Simulation summary

compound & space group & case & functional & remark & shortest Ge···Ge pair distance d_min [Å] \\
\hline
Ga12Al9Ge2P19 & P1 & close pair & r2SCAN meta-GGA & - & 3.401 \\
tetragonal ordered CaLaAg4Si3.5Ge0.5 & I4/mmm, no. 139 & small pair separation & r2SCAN meta-GGA & - & 2.434 \\
tetragonal Cr7Ge & P4/mmm, no. 123 & intermediate pair configuration & DFT (PBEsol) & doubtful & 4.006 \\
Mg8C8GeN15 & P1 & middle pair & r2SCAN meta-GGA & - & 2.614 \\
tetragonal Al7Au16Ge & P4/mmm, no. 123 & widely separated impurity pair & r2SCAN meta-GGA & - & 6.755 \\
orthorhombic Ta7GeCo4 & Imma, no. 74 & widely separated impurity pair & r2SCAN meta-GGA & - & 4.523 \\
monoclinic Mo2W2Si6GeC9 & Pm, no. 6 & small pair separation & r2SCAN meta-GGA & - & 3.103 \\
triclinic Ga5Co4Ca2Ge & P1, no. 1 & widely separated impurity pair & r2SCAN meta-GGA & - & 4.092 \\
triclinic Al11Co7Ge & P-1, no. 2 & widely separated impurity pair & r2SCAN meta-GGA & - & 3.720 \\
Sr6Cd4GeP7 & P1 & middle pair & r2SCAN meta-GGA & - & 4.302 \\